First-principles data

Compound & Space group & Method & Result \\
\hline
NbNi2Al & P4/mmm, No. 123 & LDA & mean atomic volume 12.3 Å^3/atom \\
Sn3As2SeS5 & P1 & PBEsol & lattice parameter a 6.541 Å; unit-cell parameter b 6.802 Å; unit cell dimension c 7.031 Å; D_calc 4.510 g/cm3; mean nearest-neighbour distance 2.456 Å; smallest first-neighbour distance of arsenic 2.275 Å \\